First-principles data

Within HSE, Rh3Nb (Pm-3m) (DFT-r2SCAN optimised crystal structure) is found to have an average Fermi velocity of 7.69 ×10⁵ m/s. Within GGA-PBEsol, simple cubic antimony (DFT-r2SCAN optimised crystal structure) (remark: without dispersion, so weakly bound layers or chains may lie too far apart; the lattice has imaginary phonons at 295 K in one or more functionals) is found to have an average Fermi velocity of 16.3 ×10⁵ m/s. Within GGA-PBEsol, Hf3Si2 (P4/mbm) (DFT-r2SCAN optimised crystal structure) is found to have an average Fermi velocity of 3.58 ×10⁵ m/s. Within r2SCAN with spin–orbit coupling, Zn2SrGe2 (I4/mmm) (DFT-r2SCAN optimised crystal structure) is found to have an average Fermi velocity of 8.16 ×10⁵ m/s. Pd4Zr3 (R-3) (DFT-r2SCAN optimised crystal structure) was studied in r2SCAN with spin–orbit coupling, where its average Fermi velocity equals 3.17 ×10⁵ m/s. base-centered orthorhombic (BCO) nitinol (r²SCAN geometry, a < c < b setting) was studied in r²SCAN, where its average Fermi velocity equals 3.79 ×10⁵ m/s. Within r²SCAN, Zr3Cu4Si6 (I4/mmm) (r2SCAN structure) is found to have an average Fermi velocity of 6.17 ×10⁵ m/s. Ga2PtLi (Fm-3m) (DFT-r2SCAN optimised crystal structure) was studied in LAK, where its average Fermi velocity equals 11.6 ×10⁵ m/s. CsCl-type ReTi (DFT-r2SCAN optimised crystal structure) was studied in HSE, where its average Fermi velocity equals 8.39 ×10⁵ m/s. GaPtSc (Pnma) (r²SCAN meta-GGA geometry, axes labelled c, a, b from longest to shortest) was studied in GGA-PBEsol, where its average Fermi velocity equals 5.51 ×10⁵ m/s. Within GGA-PBEsol, Hf3Sb (I-4) (DFT-r2SCAN optimised crystal structure) is found to have an average Fermi velocity of 1.74 ×10⁵ m/s. Sn2Li5 (R-3m) (DFT-r2SCAN optimised crystal structure) was studied in GGA-PBEsol, where its average Fermi velocity equals 8.59 ×10⁵ m/s.